First-principles data

We ran HSE06 hybrid DFT on the neutral point defect V_O (next to 1 Ga) in Ga2 In1 O6 Sc1 [Cm] (30-atom supercell) and found that its theoretical widest DOS gap near the Fermi level E_F is 1.977 eV and its theoretical E_gap (HOMO-LUMO) is 1.977 eV.